Calculated properties

Pb8SSe6Te in Cmmm, neutral Pb vacancy (next to 1 S and 5 Se), 32-atom cell, from the pure elements | r²SCAN-L (remark: doubtful: it includes the strain energy of another functional's geometry) | formation energy E$_{f}$ 2.55 eV
In$_{2}$B$_{3}$N$_{5}$ in Cm, #8, neutral N monovacancy (site 5 of 5), 30-atom cell, chemical potentials of the pure elements | GGA-PBEsol | formation energy E$_{f}$ 4.50 eV